DFT results

* rhombohedral Li2TaNbO6 (R3), neutral lithium vacancy (V_Li) (site 2 of 2), 40-atom cell, μ_i = μ_i(pure element): PW91 (remark: doubtful: it includes the strain energy of another functional's geometry) E_f 5.69 eV
* rhombohedral TlVC2 (R3m), (11-20) face, 5.2 Å thin film: DFT (LDA) IP 4.60 eV
* cubic Ag (Fm-3m), substitutional copper impurity (Cu_Ag), 1 out of 27: DFT-PBEsol (remark: doubtful) density of states N(E) averaged over approximately E_F ± 0.4 eV 0.267 states/eV per atom
* 9R Li (R-3m), neutral monovacancy (V_Li) (site 1 of 2), 48-atom cell, μ_i = μ_i(pure element): DFT-PBEsol E_f 0.63 eV
* Bi3SbTe6, neutral tellurium vacancy (V_Te) (site 5 of 6) in a sheet, supercell size: 20 atoms: r²SCAN+rVV10 (remark: doubtful) IP 4.83 eV
* monoclinic BiSb3SeTe5 (Cm): PET-OMat-S (machine-learned potential) (remark: without LO-TO splitting) highest-frequency Γ mode without LO–TO splitting 163 1/cm
* tetragonal CoNi4Al5 (P4/mmm): MEAM (force field) compression modulus 158 GPa
* Pb6SeTe5 (P-3m1): DFT-PBEsol ΔH_f -0.40 eV/atom
* rhombohedral TiSn3S8 (R-3m), aluminum-for-tin substitution (Al_Sn), 1 out of 6: DFT-PBEsol theoretical max. energy gap near E_F 0.314 eV, theoretical energy of the lowest unoccupied state relative to the highest occupied state 0.000 eV
* trigonal PtNiCuAl2 (P3m1), (11-20) face, 4.1 Å thin film: DFT-PBEsol specific surface energy 1.63 J/m²
* W2MoReSe7S, sheet: MACE-MPA-0 (machine-learned potential) ΔH_f -0.54 eV/atom
* AlN (F-43m), Ge substituting for Al, 1 in 27: DFT (LDA) (remark: doubtful: it includes the strain energy of another functional's geometry) substitution energy E_sub 3.88 eV